Calculated properties

LDA gives Sr₂RuH₆ in Fm-3m (+3% biaxial strain in the (001) plane, other dimensions held) an energy relative to the unstrained cell of 8.170 meV/atom and a mean in-plane stress, positive in tension of 3.766 GPa.
GGA-PBEsol gives zircon-type hafnium orthosilicate (+1.5% uniaxial strain along [001], other dimensions held) an energy relative to the unstrained cell of 3.310 meV/atom and a uniaxial stress, positive in tension of 6.977 GPa.
LDA predicts that Li2PtH6 in Fm-3m (+3.6% biaxial strain in the (001) plane) has an energy relative to the unstrained cell of 4.127 meV/atom and a mean in-plane stress, positive in tension of 2.432 GPa.
GGA-PBEsol gives BaCaAg₂As₂ in P-3m1 (-1% biaxial strain in the (11-20) plane) an energy relative to the unstrained cell of 1.689 meV/atom and a mean in-plane stress, positive in tension of -1.106 GPa.